Simulation summary

| crystal | symmetry | case | method | remark | result |
|---|---|---|---|---|---|
| amorphous In-Ga-Zn oxide (In:Ga:Zn = 2:1:3) | - | O atom (bonded to 1 In, 1 Ga and 1 Zn; 3.31 Å from the defect) at an O vacancy (charge 0; the missing O was bonded to 1 Ga and 2 Zn; nearest metals Ga at 1.4 Å, Zn at 1.5 Å, Zn at 2.1 Å, Zn at 3.1 Å and In at 3.5 Å) | HSE06 on r2SCAN geometries | such values missed their lab check; a learned potential made the glass | ¹⁷O quadrupole coupling C_Q (eQV_zz/h) 3.32 MHz |
| gas-phase dissociative electron attachment e⁻ + Co(C2Me2)(CO)2(NO) → Co(C2Me2)(CO)2⁻ + NO | - | C2Me2: 2-butyne | PBE0-D3(BJ)//ωB97X-D3(BJ) | not checked against measurements; the double hybrid and the other functionals disagree | thermochemical threshold at 0 K -0.33 eV |
| the gas-phase protolysis Nb(N(CH3)2)5 + HCOOH → Nb(N(CH3)2)4(HCOO) + HN(CH3)2 | - | - | PBE0-D3(BJ)//ωB97X-D3(BJ) | the same calculation in ωB97M-V missed its lab check on transition metals' reaction enthalpies | 298 K reaction enthalpy -89.5 kJ/mol |
| cubic Al3Sc (scandium trialuminide) | Pm-3m | pair made of a B interstitial defect and a vacant Sc site | RPBE + defect scattering theory | not checked against measurements | dρ_0/dc (c → 0) 20.6 μΩ cm per at.% |
| β-Si3N4(0001) with 6.0 F and 6.0 NH per nm² | - | etch step (*N)2(*NH)SiF + HF(g) → (*N)(*NH)SiF2 + *NH (HF breaking the Si-N back bond (to *N)), 1.50 nm² cell | r2SCAN+rVV10 | this method missed its lab check on barriers | activation energy Ea with respect to the adsorbed reactant state 1.07 eV; transition-state energy minus the sum of the isolated reactant energies 0.84 eV |
| amorphous SiO2 surface with 1.4 free OH/nm² | - | etch step (*O)3Si(OH) + HCl(g) → (*O)2SiCl(OH) + *OH (HCl breaking the Si-O back bond), at the Si that starts bonded to O at 1.62, O at 1.63, O at 1.65 and O at 1.66 Å, whose 1.66 Å bond breaks, 1.45 nm² cell | transition-state theory on r2SCAN+rVV10 | this method missed its lab check on barriers; one patch of a glass that a learned potential made; one site of one small amorphous model; the surface is metastable, as it has a lower form | log10 of the forward rate per vacant site (s⁻¹) from the gas at a reactant partial pressure of 1 Torr and 25 °C -5.7; log10 of the forward rate per vacant site (s⁻¹) from the gas at a reactant partial pressure of 1 Torr and 250 °C -2.2; log10 of the forward rate per vacant site (s⁻¹) from the gas at a reactant partial pressure of 1 Torr and 600 °C -0.3; log base 10 of the per-second reaction rate constant of the adsorbed species at 25 °C -1.6; log base 10 of the per-second reaction rate constant of the adsorbed species at 250 °C 4.4; log base 10 of the per-second reaction rate constant of the adsorbed species at 600 °C 7.5 |
| bilayer of SnSSe (S-Sn-Se from the bottom) on SnSSe (Se-Sn-S from the bottom) in AcB AcB stacking | - | sites lettered from the bottom, anions in capitals | optB86b-vdW | not checked against measurements | interlayer C-mode frequency (rigid-layer approximation) 21.1 1/cm; interlayer breathing mode of rigid layers 28.4 1/cm |
| monoclinic gallia | - | K replacing Ga, on the Ga site with 6 O neighbours at a mean 2.00 Å, net spin 0 μB at charge 0 and 1 μB at charge -1 | DD-r2SCAN | one charge is never the lowest (negative U) | generalised configuration coordinate offset ΔQ between the 0 and -1 charge states 5.34 amu^½ Å; ΔR_max between charge states 0 and -1 0.63 Å |
| elementary step *NiI → *Ni + *I on the Al-terminated (100) surface of NiAl | - | - | harmonic transition-state theory on r2SCAN+rVV10//rev-vdW-DF2 | the same calculation in rev-vdW-DF2 missed its lab check on barriers | 200 °C forward rate constant, log10(k/s⁻¹) 8.2; 300 °C forward rate constant, log10(k/s⁻¹) 8.9; 400 °C forward rate constant, log10(k/s⁻¹) 9.4; log10 of the reverse rate constant in s⁻¹ at 300 °C, per site at unit coverages 10.5 |
| unsaturated bond on a Ge atom bonded to three other Ge atoms, close to the interface of Al2O3 on Ge(001) | - | 0.7 Å into the Ge from interface 1, the upper (001) face of Ge against Al2O3, total charge 0, reaction: Ge-H → H in one of that atom's back bonds | RPBE | one path at one site in one model; not checked against measurements | reaction energy ΔEr (EFS − EIS) 0.32 eV |
| GaAs (gallium(III) arsenide) | - | pair made of C replacing As and Te replacing As, charge 0, Cs symmetry, local vibrational mode: the 2nd highest of 3 | RPBE at r2SCAN's lattice | - | harmonic wavenumber for a supercell of 64 lattice sites with single-k-point sampling 574 1/cm |
| Ge(111)–GeO2 interface | - | O atom (bonded to 2 Ge at 1.73 to 1.79 Å with an angle of 136°; 3.6 Å from the defect's centre; 0.5 Å into the amorphous GeO2 from the interface) at a Ge dangling bond (backed by three Ge) (charge 0; spin moment 1 μB; 1.0 Å into the Ge from the interface) in a stack | r2SCAN ΔSCF on HSE06 geometries | atoms' shifts narrowly missed their lab check; one small model of the interface; the mean of any spin-split line | O 1s core-level shift with respect to the mean binding energy in the interior of a-GeO2 without the defect -0.94 eV |